DFT results

H$_{8}$CdCuO$_{4}$Cl$_{4}$ (P$\bar{1}$, no. 2) by vdW-DF-cx -> computed largest energy gap near the Fermi level 2.578 eV, computed gap between the highest occupied and lowest unoccupied levels 0.612 eV
Rb4KI5 (I4/mmm) by r2SCAN+SOC -> directional harmonic mean hole mass ⟨1/m$_{h}$*⟩⁻¹ 1.158 m₀